DFT results

Q: What does BLYP give for a nitrogen-on-tellurium substitution (3-fold site) in Chevrel-phase Mo3Te4 (substitution level 1/16) (remark: doubtful: it includes the strain energy of another functional's geometry)?
A: The substitution energy is 0.43 eV.

Task: estimate the r2SCAN result for a titanium-on-bismuth substitution in BiCuBaTe3 [P-1] (substitution level 1/6).
Answer: substitution energy -1.37 eV